DFT results

beta1-Cu3Al [Fm-3m], (110) surface by the study of adsorption in HSE06 (starting from r2SCAN's structures) → adsorption energy of S by HSE06 -1.496 eV
Sr3AlSb3 (001) surface [Cmce, no. 64] by the study of adsorption in HSE06 (starting from r2SCAN+rVV10's structures) → adsorption energy of S by HSE06 -0.92 eV
Li5GeP3 (100) surface [C2/c, no. 15] by the study of adsorption in HSE06 (starting from r2SCAN's structures) → adsorption energy of S by HSE06 -0.58 eV